Crystal	Space group	System	Functional	Remark	Result
bixbyite indium sesquioxide	Ia3̄	oxygen divacancy, M_tot = 1 μ_B at q = +3, M_tot = 0 μ_B at q = +2, metastable state at q = +3	HSE06 + one-dimensional multiphonon theory	one charge is never the lowest (negative U); the pair isn't bound at some charges; from an extrapolated curve; such values missed their lab check badly, and real capture can be far faster	direct MPE electron capture cross section at 300 K (initial charge +3) 1.8e-14 cm²; direct MPE electron capture cross section at 150 K (initial charge +3) 8.5e-15 cm²; direct MPE electron capture cross section at 450 K (initial charge +3) 4e-14 cm²; electron capture coefficient C_n at 300 K by direct multiphonon capture, initial charge state +3 4.4e-07 cm³/s; E_a of the electron capture cross section around 300 K, defect initially in charge state +3 0.05 eV
indium(III) arsenide	F4̄3m	substitutional Si on the In site at the (111) intrinsic stacking fault, defect charge of +1	HSE06 on r²SCAN geometries (VASP)	not checked against measurements; uncertain by about 0.005 eV from the potential step across the fault	dopant segregation energy at the site closest to the fault plane, taken from the side of the polar fault with the lower dopant energy, negative values meaning segregation is favored 0.023 eV; dopant segregation energy at the most favorable site near the fault, taken from the side of the polar fault with the lower dopant energy, negative values meaning segregation is favored -0.008 eV
moly disilicide	I4/mmm	C11b crystal stretched along [001] under a constant background P = −2 GPa, stress and strain given as increments from the hydrostatic state, all other stress increments relaxed to zero	r2SCAN meta-GGA	past the first instability in r2SCAN	ΔH at tensile strain ε = 10% 151.5 meV atom⁻¹; ΔH at tensile strain ε = 12.5% 217.4 meV atom⁻¹; ΔH at tensile strain ε = 15% 287.6 meV atom⁻¹; ΔH at tensile strain ε = 17.5% 359.8 meV atom⁻¹; ΔH at tensile strain ε = 20% 431.7 meV atom⁻¹; ΔH at tensile strain ε = 22.5% 501.0 meV atom⁻¹
α-cristobalite SiO2(101) with 2.4 OSiMe3 and 2.4 OH per nm²	-	surface Si atom (bonded to O and 2 C, and to N of the adsorbate; 1.2 Å below the adsorbate-free surface's top heavy atom) beside reacted Sn(NMe2)4 (split into C4H12N2Sn (with no bond to the surface), C2H6N (on Si) and C3H9N (with CH3 from the slab, with no bond to the surface)), coverage 0.61 per nm²	r²SCAN+rVV10	one of several forms of this termination; other products may be lower	length of the Si–O bond 1.66 Å; length of the Si–C bond 1.85 Å; substrate–adsorbate bond distance d(Si–N) 1.73 Å
carborundum	P6₃mc	P_Si at the (4,4) quadruple Shockley stacking fault (4SSF) on (0001), 4H, Zhdanov indices toward the Si-face, defect charge +1, vs. its bulk cubic site on the low-energy side of the polar SF	HSE06 on r²SCAN geometries (VASP)	not checked against measurements; uncertain by about 0.01 eV from the potential step across the fault	E_site (hexagonal stacking, 0.9 Å from the fault midplane toward the anion face) 0.174 eV; site energy ΔE in a cubic stacking environment, 1.6 Å from the centre of the planar defect towards the cation-terminated face 0.123 eV; relative defect energy ΔE at a cubic (k) site 3.5 Å from the fault mid-plane towards the anion-polar face 0.099 eV
InGaZnO4	P2/m	Hf on In's site next to a vacancy of In, Ga and Zn ordered in rows, charge -1, spin 1/2, on the In site with 6 O at a mean 2.19 Å and the In site with 6 O at a mean 2.19 Å, about C1 symmetry, nucleus: In with 6 O at 2.14 to 2.22 Å, 5.07 Å from the atom with the most spin	r²SCAN on HSE06 geometries	the sign means little, as η is near 1	e²Qq/h of ¹¹⁵In 149 MHz
gaseous RuCpCl⁻	-	doublet, anion of: chloro(cyclopentadienyl)ruthenium	ωB97X-D3(BJ)	a ground state's spin is unsure	zero-point vibrational energy 2.247 eV
dissociative electron ionisation of an isolated GeCl₃Br molecule into GeCl₃⁺, atomic bromine and 2 outgoing electrons	-	-	PBE0-D3(BJ)//ωB97X-D3(BJ)	not checked against measurements	thermochemical reaction threshold ΔE(0 K) 11.68 eV
the gas-phase reaction YCl2(SH) → YCl2 + SH	-	-	a collision-limit estimate on CCSD(T)//PBE0-D3(BJ)	not checked against measurements	log10(k∞,max/s⁻¹) at 200 °C -25.9; log10(k∞,max/s⁻¹) at 300 °C -18.4; log10(k∞,max/s⁻¹) at 400 °C -13.1
otherwise H-covered Si(110)	-	band of the bend of SiH bonded to three Si (4 modes per cell) at the reacting site before the step BH3(g) → BH2* + H* (at two bonded surface atoms (bare Si and bare Si)), 1.3 nm² cell	DFT (PBEsol)	not checked against measurements	infrared band strength per cell for out-of-plane polarisation 1.5 km/mol
the reaction MoF5* + H* → MoF4* + HF* on Mo(110)	-	-	RPBE//rev-vdW-DF2	this method puts whole depositions too far uphill	energy change of the surface reaction, each species adsorbed on its own 1.02 eV
Cu2O(100) with 5.6 bridging OH per nm² (a model of copper's native oxide), carrying the product of RuCp2 → C10H9Ru* + H* (by C-H scission, and then H2O leaves to the gas, taking the surface's OH with it)	-	reaction Ru(C5H5)(C5H4)* + H2 → RuH(C5H4)* + CpH, A = 1.43 nm², P = 10 Pa	transition-state theory on rev-vdW-DF2//r²SCAN+rVV10	not checked against measurements; the precursor's own reaction is doubtful	log10 of the site-normalised net rate (s⁻¹) at 150 °C, parallel reactions not considered -20.8; log10 of the site-normalised net rate (s⁻¹) at 250 °C, parallel reactions not considered -15.3; log10 of the site-normalised net rate (s⁻¹) at 350 °C, parallel reactions not considered -11.7; log10 of the site-normalised net rate (s⁻¹) at 450 °C, parallel reactions not considered -9.1